First-principles data

r2SCAN gives tetragonal TiAl (P4/mmm) (L1₀, uniaxial tension along [101], other stresses relaxed) (remark: run without spin, though a magnetic state lies lower at the highest stress) a transverse strain perpendicular to the loading direction and to [010] at 13.8% tensile strain of 2.0 %, a transverse strain perpendicular to the loading direction and to [010] at 15% tensile strain of 2.2 % and a transverse strain perpendicular to the loading direction and to [010] at 17.5% tensile strain of 3.0 %. r2SCAN+rVV10 on rev-vdW-DF2 geometries predicts that an ordered monolayer of the phosphonic acid C8H19O3P (R-PO(OH)2 → RPO3* + H2, R = octyl) on pristine (111) facet of Ni (4.81 × 10¹⁴ molecules/cm², 1 per cell) (remark: not checked against measurements; uncertain by about 0.2 μB) has a coating-induced spin moment change of the ferromagnetic slab of 0.1 μB per molecule. B2GP-PLYP-D3(BJ)//ωB97X-D3(BJ) gives the gas-phase dissociative electron attachment e⁻ + SbMe2(OSiMe3) → SbMe2 + OSiMe3⁻ (remark: not checked against measurements) a thermochemical threshold at 0 K of 0.85 eV. PBEsol on r2SCAN geometries gives one impact of a neutral 25 eV Kr atom on pristine ruthenium (0001) surface (normal incidence, impact line 0.77 Å from a top Ru atom and 1.30 Å from another Ru atom 2.0 Å below the top, slab at 0 K, at peak force on the projectile) (remark: not checked against measurements; one trajectory, not a mean) a potential energy with respect to the substrate at rest and the projectile at infinite separation of 12.09 eV.